Computed values

According to r2SCAN with half a core hole, the mean spectrum of 8 random O atoms in amorphous InGaZnO4 (cooled at 270 K/ps) (defect-free, quenched sample 7, 1 eV broadening, energy scale calibrated to ZnO's measured peak) (remark: such values missed their lab check; a learned potential made the glass) has an O K-edge absorption onset at a cross section of 0.25 Mb of 531.93 eV, an O K-edge XAS centroid (528–548 eV) of 538.96 eV, a location of the 1st of 2 maxima in the O K-edge absorption cross-section of 535.0 eV and an energy position of oxygen K-edge XANES peak 2 of 2 of 537.4 eV.